With Boltzmann equation in r2SCAN+U, we obtain for LiCuO₂ (space group C2/m, No. 12) (temperature: 300) an orientation-averaged phonon thermal conductivity at room temperature from r²SCAN+U Boltzmann transport calculations of 15.41 W/m-K, a lattice thermal conductivity along the least conductive direction at room temperature (r2SCAN+U) of 5.75 W/m-K, a κL,max/κL,min (r2SCAN+U, 300 K) of 5.7, an average frequency-normalised phonon broadening at room temperature at the r2SCAN+U level of 3.6 % and a coherence fraction κC/κL at room temperature (r2SCAN+U, BTE) of 2.05 %.

With Boltzmann equation in r2SCAN+U, we obtain for TlCoPO₄ (space group P2₁, No. 4) (temperature: 300) (remark: without scattering by spins) an orientation-averaged phonon thermal conductivity at room temperature from r²SCAN+U Boltzmann transport calculations of 0.60 W/m-K, a lowest directional κL at room temperature (r2SCAN+U, phonon BTE) of 0.50 W/m-K and a lattice thermal conductivity anisotropy κ_max/κ_min at room temperature (r2SCAN+U, BTE) of 1.41.

Calculations on LiCo₄AlO₈ (space group F4̄3m, No. 216) (temperature: 300, grain: 20) with Boltzmann equation in r2SCAN+U yield an orientation-averaged phonon thermal conductivity at room temperature from r²SCAN+U Boltzmann transport calculations of 77.52 W/m-K, a lowest directional κL at room temperature (r2SCAN+U, phonon BTE) of 77.52 W/m-K, a lattice thermal conductivity anisotropy κ_max/κ_min at room temperature (r2SCAN+U, BTE) of 1.00, a mean fractional linewidth ⟨Γ/ω⟩ at room temperature from the r2SCAN+U phonon Boltzmann equation of 0.20 %, a coherence fraction κC/κL at room temperature (r2SCAN+U, BTE) of 1.00 % and a r2SCAN+U direction-averaged lattice thermal conductivity κL for 20 nm grains at room temperature of 10.2 W/m-K.

With Boltzmann equation in r2SCAN+U, we obtain for NaCuO2 (space group C2/m) (temperature: 300) an orientation-averaged phonon thermal conductivity at room temperature from r²SCAN+U Boltzmann transport calculations of 19.00 W/m-K, a lattice thermal conductivity along the least conductive direction at room temperature (r2SCAN+U) of 5.61 W/m-K, a κL,max/κL,min (r2SCAN+U, 300 K) of 7.4, an average frequency-normalised phonon broadening at room temperature at the r2SCAN+U level of 1.8 % and a coherence fraction κC/κL at room temperature (r2SCAN+U, BTE) of 1.17 %.